* AgZn3 in Cmmm, in the Cd3Ag lattice: DFT (r2SCAN) average nearest-neighbor distance ⟨dNN⟩ 3.025 Å, average Zn-site bond length (12 nearest neighbors) 3.047 Å
* TlLuK2I6 in R3: PET-OMAD-S (machine-learned potential) B0 13 GPa
* Zn3V in P63/mmc: DFT (LDA) (remark: doubtful: it includes the strain energy of another functional's geometry) energy relative to the Pm-3m phase 100.2 meV atom⁻¹
* GaAlAsSb in P3m1: DFT (r2SCAN) calculated energy band gap 0.7 eV
* TiPt2Se3Te3 in P3m1: HSE06+D3(BJ) formation energy per atom -0.6 eV/atom
* GaCa3O in Pm-3m: MACE-MPA-0 (machine-learned potential) lowest zone-center optical phonon frequency (negative if imaginary) 91.95 1/cm
* Y2LaF3At6 in Cm: rVV10 cell volume per atom 31 A^3/atom
* Al2NP in P3m1, +1.6% biaxial strain parallel to (11-20), zero out-of-plane strain: DFT (r2SCAN) strain energy 6.925 meV atom⁻¹, mean biaxial stress (tension positive) 4.652 GPa
* Ga2N in P63mc: hybrid DFT (HSE06) D(E) averaged from about 0.2 eV below to about 0.2 eV above EF 0.124 states/eV per atom
* AlSCl in P3m1, +1.5% uniaxial strain along [1-100]: PET-OMAD-S+D3(BJ) (machine-learned potential) cell volume per atom 22 A^3/atom
* HfSi4C3Ge2 in Cm: PET-OMAD-S (machine-learned potential) formation energy per atom 0.1 eV/atom
* Co3Cr in Pm-3m: DFT-PBEsol (remark: doubtful: the cells may be in different spin or electronic states, so their differences needn't come from the stated change) D(E) averaged from about 0.4 eV below to about 0.4 eV above EF 1.260 states/eV per atom, frequency of the highest optical mode at Γ in the computed cell 314.9 1/cm